First-principles data

LiNbO2 (P63/mmc), Se substituting for O, 1 in 16 by HSE06 => energy of substitution 5.04 eV
Nb5Ge2Sb (Fmmm), Cd substituting for Sb, 1 in 4 by r2SCAN+SOC => energy of substitution 1.21 eV
TaWSe₂Te₂ (P3m1), As substituting for Se (AsSe) (site 2 of 4), sublattice concentration 1/12 by r2SCAN+rVV10 => energy of substitution 1.70 eV
orthorhombic PtSi (Pnma), Cu substituting for Pt, 1 in 16 by vdW-DF2 (remark: doubtful: it includes the strain energy of another functional's geometry) => energy of substitution 1.35 eV